{"formula": "Ta4CuGa", "sg": "I422", "case": "neutral Ta-on-Ga antisite, 24-atom cell", "xc": "r2SCAN", "average outward movement of the atoms coordinating the defect site [Å]": 0.058, "largest displacement of a host atom [Å]": 0.071}
{"formula": "AuNbS3", "sg": "P21/m", "xc": "rVV10", "formation energy from the elements [eV per atom]": -0.7}
{"formula": "SrSn2Ge2", "sg": "P-3m1", "case": "(10-11) slab, slab thickness = 10.6 Å", "xc": "r2SCAN", "vacuum work function [eV]": 4.0}
{"formula": "YGaAl6N8", "sg": "P-42m", "case": "neutral missing N atom (VN) (next to 3 Al and 1 Y), 32-atom supercell, referenced to the pure elements", "xc": "r2SCAN", "formation energy E_f [eV]": 4.8}
{"formula": "barium gallate", "sg": "Fd-3m", "xc": "PBEsol", "average electron effective mass [m_0]": 0.28}
{"formula": "Ba2ZnAl2", "sg": "Immm", "case": "(010) slab, slab thickness = 10.3 Å", "xc": "HISS+SOC", "calculated band-gap energy [eV]": 0.0}
{"formula": "ScRhGe", "sg": "Pnma", "xc": "PBEsol", "N(E) within ~0.4 eV of E_F [states/eV per atom]": 0.481}
{"formula": "Zr2Rh2Au", "sg": "P4/mbm", "case": "(100) slab, slab thickness = 7.3 Å", "xc": "rev-vdW-DF2", "remark": "doubtful: the cells may differ in a second way, such as a distortion that only some of them made, so their differences needn't come from the stated change", "vacuum work function [eV]": 4.2}